DFT results

r²SCAN+rVV10 run on NaNpCl5 [C2/c] finished: electron m* (∥ c) = 3.0 m0
r²SCAN+rVV10 shifted to the HSE06 gap run on Cs2CaHg2Se4 [C2/m] finished: calculated absorption edge offset above E_g = 0.03 eV, optical absorption edge at 10 μm⁻¹ (direct transitions only) = 3.00 eV, α_dir(589 nm) = 2.6 per μm, η_max of an ideal 0.5 μm thick solar cell (direct transitions only) = 22.5 %